## Mn₃Ni₂Zn (#164)
r2SCAN results
formation enthalpy: -0.23 eV atom⁻¹

## HgP₂ (#33), temperature: 300, bands: hse06, carriers: holes, doping: 19
perturbation theory (r2SCAN) results
AMSET input high-frequency relative permittivity: 11.6

## Ti4V4Fe15Si9 (F-43m), double counting: fixed, bands: pbesol, kelvin: 600
PBEsol+DMFT at 600 K with a fixed double counting, paramagnetic, with an assumed rate for phonons results
electrical resistivity ρ of the paramagnetic phase at 600 K from DMFT: 212 micro-ohm cm

## SrPbSeS (P4/mmm)
HSE06 results
computed minimum direct band gap: 1.22 eV

## NiPtS₂ (#84)
r2SCAN results
magnetic moment: 0.00 Bohr magnetons per atom

## Ba₂Sr₃P₃H (#8)
r2SCAN+rVV10 results
formation enthalpy: -1.20 eV atom⁻¹

## VMo₇ (#123)
r2SCAN results
mass per unit volume: 9.78 g/cc
formation energy with respect to competing phases: 1 meV per atom
cohesive energy (E_coh): 5.55 eV atom⁻¹
density of states at the Fermi energy: 0.48 per eV per atom

## In₂BiSe (#141)
r2SCAN+rVV10, from the Fermi surface results
average unscreened plasma frequency: 5.06 eV

## Ti₂V₈O₁₅(001) surface (#15)
r2SCAN results
E_vac − E_F: 3.80 eV

## Sc₄S₃(010) surface (#65)
r2SCAN results
surface energy: 0.78 J/m²

## Ru3RhSb9Te3 (R3), temperature: 300, grain: 50
r2SCAN results
lattice contribution to the thermal conductivity at room temperature, maximized over direction (Boltzmann equation, r2SCAN functional): 12.27 W m-1 K-1
average lattice thermal conductivity κ_L at room temperature without isotope scattering (Boltzmann transport equation, r2SCAN): 12.14 W m-1 K-1
four-phonon contribution to the total scattering rate of heat-carrying phonons at room temperature (BTE, r2SCAN): 3.3 %
phonon mean free path at 50% cumulative lattice thermal conductivity at room temperature (BTE, r2SCAN): 193.9 nm
lattice thermal conductivity along the a axis at room temperature from the Boltzmann transport equation with r2SCAN: 11.67 W m-1 K-1
lattice thermal cond. κ_latt ∥ b (T = 300 K, r2SCAN, Boltzmann eq.): 11.67 W m-1 K-1

## BiAs (#62)
HSE06+D3 results
mass per unit volume: 9.12 g/cc

## TaV₃O₇ (#1)
r2SCAN+U results
K_0: 198 GPa

## PdHfO₄ (#74)
r2SCAN results
computed band gap E_g: 0.87 eV

## YScSi₂O₄N₂ (#15), temperature: 300
Boltzmann equation in r2SCAN results
average κ_L (r2SCAN, 300 K): 10.4 W m-1 K-1
lattice thermal conductivity along the least conductive direction at room temperature (BTE, r2SCAN): 8.10 W m-1 K-1
κ_L anisotropy (max/min) at room temperature from the r²SCAN phonon BTE: 1.65
average phonon broadening relative to mode frequency at room temperature from the BTE with the r2SCAN functional: 1.13 %
off-diagonal share of the lattice thermal conductivity at room temperature from r2SCAN Boltzmann transport: 4.58 %

## ordered Ge₀.₈₇₅Si₀.₁₂₅O₂ (#65)
HSE06 results
formation enthalpy: -1.81 eV atom⁻¹